Simulation summary

Task: estimate the PBEsol result for BeCd₂Se₄Zn (P4̄2m) (remark: doubtful: the cell and its end members may not have kept one structure).
Answer: mixing energy relative to BeZn₃Se₄ and BeCd₃Se₄ in the P4̄3m structure 10.89 meV per atom